| compound | symmetry | case | functional | remark | result |
|---|---|---|---|---|---|
| CsCl-type ruthenium monoaluminide | - | substitutional hafnium on the aluminum site | DFT (r2SCAN) | not checked against measurements | one third of the trace of the isotropic elastic dipole tensor, Tr(P)/3 (positive if the defect expands the lattice) 10.6 eV |
| full-Heusler GaZrNi2 | - | r²SCAN geometry | DFT (r2SCAN) | the lattice has imaginary phonons at 295 K in one or more functionals | average Fermi velocity 3.67 ×10⁵ m/s |
| (111) facet of In2O3 in the bixbyite structure, hydroxylated to 3.4 bridging OH per nm² | - | S atom (in CH3O3S; bonded to 3 O and C) of the adsorbed product of the step OH* + MeSO3H → O3SMe* + H2O, coverage = 0.56/nm2 | HSE06 ΔSCF on r²SCAN+rVV10 geometries | not checked against measurements; the product may have lower forms | S 2p3/2 binding energy shift with respect to S bound to 3 O and one C in gaseous methanesulfonic acid -1.58 eV |
| clean (110) facet of W | - | reaction MoCl5 → MoCl4* + Cl* at a full inhibitor layer of trichloro(propyl)silane (bound by Si(nPr)Cl3 → SiC3H7* + 3 Cl*; 1.3 per nm²), less one molecule per cell,, slab cell with a surface area of 1.48 nm² | r²SCAN+rVV10 | the inhibitors move aside, over an unknown barrier | atoms-in-molecules (AIM) charge of the reacting W atom at the transition state 0.20 e; atoms-in-molecules (AIM) charge of the reacting Mo atom at the transition state 1.11 e; atoms-in-molecules (AIM) charge of the reacting Cl atom at the transition state -0.60 e |
| hydroxylated (001) surface of anatase TiO2, bearing 4.7 terminal OH groups per square nanometre | - | reaction O-H* + MoO2Cl2 → O-MoO2Cl* + HCl (first ligand exchange), lateral cell area of 1.28 nm² | HSE06-D3(BJ)//r²SCAN+rVV10 | not checked against measurements | ΔE_rxn from the separated reactants to the separated products -0.34 eV; E(separated products, best site found) − E(separated reactants) -0.58 eV; reaction energy excluding product desorption (separated reactants to adsorbed products) -0.86 eV; E_des of the gaseous product 0.52 eV |
| Cl substituting for Al at the Σ5 (210)[001] symmetric tilt grain boundary in L12 Al3Sc | - | number of solute atoms per unit GB area = 0.89 nm⁻² | r²SCAN + Landauer transport | this method missed its lab check on pure metals' clean boundaries | change in specific resistance relative to the clean grain boundary 0.2 fΩ m²; specific resistance (resistance × area) 1.74 fΩ m²; mean electron reflection probability 50.1 %; Landauer conductance divided by cross-sectional area 0.2874 ×10¹⁵ S/m² |
| polar orthorhombic (Pca21) Hf0.5Zr0.5O2 with Al on 3.12% of the cation sites, Y on 3.12% of the cation sites and compensating vacancies on 1.56% of the O sites | - | stress-free, one quasi-random Hf15Zr15AlYO63 cell | DFT (LDA) | not checked against measurements | average high-frequency dielectric constant ε∞ 5.21 |
| isolated neutral O–Na atom pair | - | in the lowest electronic state located | scalar-relativistic r²SCAN | - | ε_HOMO(R = 1.3 Å) -4.82 eV; ε_HOMO(R = 1.4 Å) -4.68 eV; ε_HOMO(R = 1.5 Å) -4.53 eV; ε_HOMO(R = 1.6 Å) -4.39 eV |
| reaction Rh(MeCp)* → Rh(cyclo[C(CH2)CHCHCHCH])* + H* on Rh(111) | - | - | harmonic transition-state theory on optB88-vdW//rev-vdW-DF2 | the same calculation in rev-vdW-DF2 missed its lab check on barriers | log10(kf/s⁻¹) at 200 °C 3.8; log10(kf/s⁻¹) at 300 °C 5.3; log10(kf/s⁻¹) at 400 °C 6.4; 300 °C reverse rate constant per site at unit coverages, log10(k/s⁻¹) 4.8 |
| amorphous multicomponent oxide with In, Ga and Zn cations in a mole ratio of 10:1:1 | - | O atom (bonded to 4 In; 2.97 Å from the defect) at an O vacancy holding one H (charge +1; as H on metal; the missing O was bonded to 4 In; nearest metals In at 2.1 Å, In at 2.2 Å, In at 2.3 Å, In at 2.6 Å and In at 3.5 Å) | DFT (r2SCAN) | not checked against measurements; a learned potential made the glass; without the cell's charged background, about 0.2 eV higher per unit of positive charge; with the core hole its sign may differ | initial-state chemical shift of the O 1s binding energy from its mean in the defect-free film -0.23 eV; initial-state O 1s core-level shift (CLS) from the same atom's binding energy in the pristine structure -0.18 eV |
| WO2Cl2(g) + 5 SiH2Cl2(g) → WSi2(s) + SiCl2(g) + 2 SiO(g) + 10 HCl(g) | - | - | ωB97M(2) with measured sublimation enthalpies and rev-vdW-DF2's formation energy of the solid | the same calculation in ωB97M-V missed its lab check | reaction enthalpy at 298 K 9.69 eV |
| aqueous SiH(GeH3)2-GeH3 + HF reaction (Si–Ge cleavage, SiGe cluster model) | - | 3 additional explicit water molecules, 1 M etchant, associative mechanism | ωB97M-V/C-PCM//B3LYP-D4 | this method missed its lab check; the change with temperature is unreliable; ωB97M-V's barriers for Ge and SiGe are far above those from measured etch rates | log10 of the pseudo-first-order Eyring rate constant per bond in s⁻¹ at 80 °C and 1 mol/L etchant -7.0 |
| the gas-phase reaction PCl5 → PCl4 + Cl | - | - | PBE0-D3(BJ) | - | P-Cl bond length to the leaving ligand in the reactant 2.125 angstrom; cumulative Wiberg-Mayer bond order of the leaving ligand to the remaining fragment 0.68; inverse compliance constant of the breaking bond 164 N/m; q_Bader(leaving ligand) in the reactant -0.51 e; bond snapping energy (electronic, unrelaxed fragments) 284 kJ/mol |
| substitutional F on the O site in amorphous In-Zn-O (In:Zn = 5:1) | - | on a threefold O site with In neighbors at 2.04, 2.11 and 2.15 Å in the pristine host, Fermi energy at the conduction band edge, with respect to ½F2 and ½O2 | HSE06 (relaxed in HSE06) | a learned potential made the glass; not checked against measurements; one site in one model | defect formation energy, q = +1 -1.70 eV |
| clean (110) facet of Mo | - | Mo(CO)6 adsorbed on a full inhibitor layer of acetylacetone (enol) (bound by Hacac → C5H7O2* + ½ H2; 3.3 per nm²), lateral cell area 1.54 nm², under 10 Pa of gas | transition-state theory on r²SCAN+rVV10 | not checked against measurements; with estimated vibrations | log10 θeq of the intact molecule at 250 °C, neglecting reactions -8.9 |
| SiCl2F(ads) → SiClF(ads) + Cl(ads) on CoSi(100) with mixed Co/Si termination | - | - | harmonic transition-state theory on optB88-vdW//rev-vdW-DF2 | the same calculation in rev-vdW-DF2 missed its lab check on barriers | log10(kf/s⁻¹) at 200 °C 9.9; log10(kf/s⁻¹) at 300 °C 10.6; log10(kf/s⁻¹) at 400 °C 11.0; 300 °C reverse rate constant per site at unit coverages, log10(k/s⁻¹) 13.1 |
| freestanding (101)-oriented tetragonal HfO2 (P42/nmc) thin film with a thickness of 6 cation layers | - | indexed on a 3.6 × 3.6 × 5.2 Å cell, bare, doped with 1 Si for Hf per 45 Å² cell, dopants in the second cation layer | one-shot HSE06 on r²SCAN+rVV10 orbitals and geometries | not checked against measurements | Si substitution energy referenced to α-cristobalite (taken up) and monoclinic HfO2 (given off) 0.821 eV per Si |
| amorphous SiO2 film surface with an areal OH density of 4.1/nm² | - | reaction O-H* + Hf(OiPr)4 → O-Hf(OiPr)3* + iPrOH (Hf(OiPr)4 = tetraisopropoxohafnium) at a full inhibitor layer of acetic acid (bound by AcOH + OH* → C2H3O2* + H2O; 3.4 per nm²), slab cell with a surface area of 1.45 nm² | optB88-vdW//r²SCAN+rVV10 | not checked against measurements; from a constrained structure, not a true saddle; one patch of a glass that a learned potential made; the slab has a lower form; the true top may be higher | transition-state energy referenced to the reactants at infinite separation -1.00 eV; activation energy from the adsorbed state 0.94 eV; ΔETS = ETS(with inhibitor) − ETS(without inhibitor), best site on each surface 0.60 eV |
| a-InGaZnO4 obtained at a quenching rate of 270 K ps⁻¹ | - | Ga atom (bonded to 4 O; 3.50 Å from the defect) at an O vacancy (charge +2; the missing O was bonded to 3 In; nearest metals In at 2.3 Å, In at 2.5 Å, In at 2.7 Å, In at 3.2 Å and Ga at 3.5 Å) | HSE06 on r²SCAN geometries | such values missed their lab check; a learned potential made the glass | ⁷¹Ga C_Q 20.6 MHz |
| W(110) (clean) vs. a-SiO2 (4.1 OH nm⁻²) | - | initial uptake of (cyclopentadienyl)tris(dimethylamido)hafnium after the inhibitor 1,3-dimethylimidazol-2-ylidene (100 Pa; a layer with a one-molecule gap in each cell wherever it stays, which leaves SiO2 with none), at 10 Pa precursor | transition-state theory on optB88-vdW//r²SCAN+rVV10 (no better than guessing on published processes) | r2SCAN+rVV10 missed its lab check on sticking probabilities; first steps on ideal surfaces, not a film's selectivity; one patch of a glass that a learned potential made; the slab has a lower form; this approach missed its lab check on selectivity; uptake on SiO2 may be too high; uptake on W(110) is rough | decadic logarithm of the uptake rate ratio r(W(110))/r(SiO2) at 150 °C -3.4; decadic logarithm of the uptake rate ratio r(W(110))/r(SiO2) at 250 °C -4.9; decadic logarithm of the uptake rate ratio r(W(110))/r(SiO2) at 350 °C -5.8 |
| Y_Hf–V_O complex at the 180° (010) domain wall in orthorhombic Pca2_1 Hf0.5Zr0.5O2 | - | polar layers in register with no change of tetragonal pattern, alternating cation planes normal to c, complex with q = +1 at (0, 0, 0) and (0.25, -0.25, 0.25) referred to the non-polar parent cell, O site in 3-fold coordination, domain boundary area of 53 Å² per complex | HSE06 on r²SCAN+rVV10 geometries | not checked against measurements; the wall slides freely from some places; the wall is held partway through a step, so it depends on the defects' spacing; uncorrected for its images' field, which can attract the wall | domain-wall binding energy of the defect (positive = bound) 0.423 eV |
| uncovered (0001) face of ruthenium | - | C atom (in C4H4S; bonded to H and C, and to 3 Ru of the surface) of reacted thiophene (rearranged), coverage = 0.99/nm2 | r²SCAN ΔSCF on r²SCAN+rVV10 geometries | its lab check passed, but had no case like this; other products may be lower | BE(C 1s) relative to the Fermi edge with single-line experimental calibration 284.12 eV |
| amorphous Ga-Zn mixed oxide with a molar Ga-to-Zn ratio of 1:2 | - | H that isn't a hydroxyl's at interstitial H (charge 0; with a neutral H atom or a hole on O) | HSE06 on r²SCAN geometries | not checked against measurements; a learned potential made the glass; such forms are almost never the stable ones; some sites aren't minima in HSE06; some sites ionize in HSE06 | ¹H hyperfine Fermi contact term (8-site average) 803 MHz; minimum isotropic ¹H hyperfine coupling constant over 8 sites 425 MHz; maximum isotropic ¹H hyperfine coupling constant over 8 sites 1046 MHz; 1σ spread in A_iso(¹H) across 8 sites 200 MHz |
| B1-phase AlN with Zn occupying 25% and Hf occupying 25% of cation sites | - | unstressed, disorder represented by a single Al24Zn12Hf12N48 quasirandom cell | r²SCAN+rVV10 | - | mean net Bader charge of Al 2.52 e; mean net Bader charge of Hf 2.41 e; mean net Bader charge of Zn 1.17 e; mean net Bader charge of N -2.15 e |
| gas-phase reaction WO2Cl2 → WO2Cl + Cl | - | - | r²SCAN-D4//PBE0-D3(BJ) | - | bond dissociation enthalpy at 298 K 457.0 kJ/mol |
| isolated neutral Si–Sb atom pair | - | pair potential normalized to the Coulomb repulsion of the bare nuclei, lowest electronic state obtained | scalar-relativistic r²SCAN | not checked against measurements | screening function at r = 0.7 Å 0.0330; screening function at r = 0.8 Å 0.0229; screening function at r = 0.9 Å 0.0159; screening function at r = 1 Å 0.0113; screening function at r = 1.1 Å 0.00819; screening function at r = 1.2 Å 0.00598 |
| Al7InN8 | No. 8 | substitutional ruthenium on the indium site, atomically ordered alloy | hybrid DFT (HSE06) | - | nearest-neighbor Ru-N distance (charge state -1) 2.05 angstrom; Ru off-site displacement, q = -1 0.20 angstrom; nearest-neighbor Ru-N distance (charge state -2) 2.12 angstrom; Ru off-site displacement, q = -2 0.26 angstrom |
| freestanding (001)-oriented HfO2 thin film 6 cation layers thick, cut from the ferroelectric orthorhombic Pca2_1 phase | - | polar direction c, 1×2 lateral cell, positive face capped with 2 OH⁻ and negative face with 2 H⁺, 2 Nd atoms on the Hf sublattice and 1 vacant O site per 52 Å² cell, dopants confined to the outermost cation layer of the negative-polarity face | r²SCAN+rVV10 | not checked against measurements | solution energy (taking up hexagonal Nd2O3 and giving off monoclinic HfO2) -0.679 eV per Nd |
| red copper oxide (Cu2O) | No. 224 | substitutional erbium on the copper site | r²SCAN with HSE06 band edges | a further charge may be stable | max. stable charge state q 2 e; lowest thermodynamically stable charge state 0.00 e |
| initially bare α-Al2O3(0001), after replacing 5.1 O per nm² by 2 Br each | - | reaction O(surface) + Br2(g) → 2 Br(surface) + 1/2 O2(g), 1.37 nm² cell | rev-vdW-DF2//r²SCAN+rVV10 | not checked against measurements; a rebuilt layer, which a real surface needn't reach | average reaction energy from zero to this coverage 0.83 eV |
| clean (111) facet of Cu | - | reaction [C6H6N]* + Hf(MeCp)2Me(OMe) → Me* + [C6H6N]Hf(MeCp)2(OMe) (Hf(MeCp)2Me(OMe) = methoxo(methyl)bis(methylcyclopentadienyl)hafnium) at a full inhibitor layer of aniline (bound by aniline → C6H6N* + ½ H2; 5.4 per nm²), less one molecule per cell,, lateral cell area 1.48 nm², under 10 Pa of gas | transition-state theory on r²SCAN+rVV10 | not checked against measurements; a higher saddle may lie on the way; a surface atom is drawn up, over an unknown barrier; an inhibitor lifts off the surface, over an unknown barrier; from a constrained structure, not a true saddle; the separated products may be too high; with estimated vibrations | log10(r_net / s⁻¹) per site at 150 °C, competing reactions neglected -20.0; log10(r_net / s⁻¹) per site at 250 °C, competing reactions neglected -16.6; log10(r_net / s⁻¹) per site at 350 °C, competing reactions neglected -14.5 |
| AlCl on the (111) surface of iridium | - | - | detailed balance with unit sticking on rev-vdW-DF2 | this method missed its lab check on binding energies | log10 of the desorption rate constant in s⁻¹ at 200 °C -21.3; log10 of the desorption rate constant in s⁻¹ at 300 °C -14.9; log10 of the desorption rate constant in s⁻¹ at 400 °C -10.4 |